crystal, symmetry, case, theory, remark, formation energy [eV]
WMo₇, "R3̄m, no. 166", "neutral V_W center, 32-site supercell, μ_Mo at the Mo-rich limit", BEEF-vdW, doubtful: it includes the strain energy of another functional's geometry, 2.8
VCrPd₁₄, "P4/mmm, no. 123", "neutral v_Pd center (site 5 of 5), 32-atom simulation cell, with respect to the elemental phases", PET-OMat-S (machine-learned potential), -, 1.4
MoFeRh₁₄, "P4/mmm, no. 123", "neutral Fe_Rh center (site 4 of 5), 32-atom simulation cell, with respect to the elemental phases", LDA, doubtful: it includes the strain energy of another functional's geometry, 0.4
LaAsS, "Pnma, no. 62", "neutral As_S center, 48-atom simulation cell, with respect to the elemental phases", r²SCAN+rVV10, -, 3.2